Computed values

Within r2SCAN ΔSCF, a vacancy–hydrogen defect pair (V_O–Hᵢ) in wurtzite BeO (charge +1, atom: Be with 3 O at 1.58 Å, 1.9 Å from the defect) (remark: such values missed their lab check, which had only other elements; the H fills the vacancy; functionals differ on Be's initial-state shifts) is found to have an initial-state contribution to the Be 1s core-level shift relative to the perfect crystal of 1.07 eV and a screening contribution to the Be 1s binding-energy shift with respect to the pristine crystal of 0.03 eV. Be on Si's site next to Ga on Si's site in 4H-SiC (space group P63mc) (4H polytype, charge -1, on the Si site with 4 C at 1.89 to 1.90 Å, atom: Be with 4 C at 1.82 to 2.20 Å, part of the defect) was studied in r2SCAN ΔSCF (remark: such values missed their lab check, which had only other elements; the ground state's spin is unsure; functionals differ on Be's initial-state shifts), where its initial-state contribution to the Be 1s core-level shift relative to substitutional Be on the Si site in charge state -2 equals 0.76 eV and its final-state contribution to the Be 1s core-level shift relative to Be on the Si site in charge state -2 equals 0.02 eV.